PdNi2Ga (P4/mmm, No. 123); DFT-HSE06 (remark: doubtful: it relaxed to a cell whose proportions differ from the given one's by over 8%; without LO-TO splitting); ω_max(Γ): 242 1/cm
L12 HfIr3; PET-OMAD-S (machine-learned potential) (remark: without LO-TO splitting); ω_max(Γ): 177 1/cm
rock salt YN (Fm-3m, No. 225), -3% axial strain in the [001] direction; optB88-vdW (remark: without LO-TO splitting); ω_max(Γ): 310 1/cm
ordered MoSSe0.5Te0.5 (Cm, No. 8), +1% equibiaxial strain in (100); PET-OMAD-S+D3(BJ) (machine-learned potential) (remark: without LO-TO splitting); ω_max(Γ): 425 1/cm
Ga2NAs (P3m1), +1.5% biaxial strain in the (11-20) plane; DFT-r2SCAN (remark: without LO-TO splitting); ω_max(Γ): 609 1/cm
ZnAg3 (Pm-3m); PET-OMAD-S (machine-learned potential) (remark: without LO-TO splitting); ω_max(Γ): 181 1/cm
ordered In0.25Ga0.5Al0.25Sb (P3m1, No. 156); DFT-PBEsol (remark: without LO-TO splitting); ω_max(Γ): 309 1/cm
GdCuMnGe2 (I-4m2, No. 119), -2.4% equibiaxial strain in (100); DFT-r2SCAN (remark: without LO-TO splitting); ω_max(Γ): 279 1/cm
Be2CdSSe2 (Cmc2_1, No. 36); DFT-PBEsol (remark: without LO-TO splitting); ω_max(Γ): 534 1/cm
ordered In0.25Ga0.25Al0.5N (I-42m, No. 121), +2.4% equibiaxial strain in (001); DFT-r2SCAN (remark: without LO-TO splitting); ω_max(Γ): 664 1/cm
W3Cr (Fm-3m, No. 225); AM05 (remark: without LO-TO splitting); ω_max(Γ): 255 1/cm
WHfVO6 (P312, No. 149); DFT-PBEsol (remark: not the ground state; without LO-TO splitting); ω_max(Γ): 715 1/cm
ordered MgS0.6Se0.2Te0.2 (Imm2, No. 44); DFT-r2SCAN (remark: without LO-TO splitting); ω_max(Γ): 381 1/cm
Nb2WMo2 (I4/mmm, No. 139); DFT-PBEsol (remark: without LO-TO splitting); ω_max(Γ): 252 1/cm
PdCu4 (I4/m, No. 87), +0.75% axial strain in the [001] direction; MEAM (force field) (remark: without LO-TO splitting); ω_max(Γ): 210 1/cm
Ba2LaZrO6 (C2/m), -1.6% uniaxial strain along [010]; MACE-MPA-0 (machine-learned potential) (remark: without LO-TO splitting); ω_max(Γ): 630 1/cm